At the rev-vdW-DF2 with spin-orbit coupling level, a 6-layer stack of MoS2 in AbA CaC AbA CaC AbA BcB stacking (stacking listed bottom to top, anions in uppercase) (remark: not checked against measurements) shows a share of the conduction band minimum on layer 5 from the bottom of 13 % and a share of the conduction band minimum on layer 6 from the bottom of 3 %.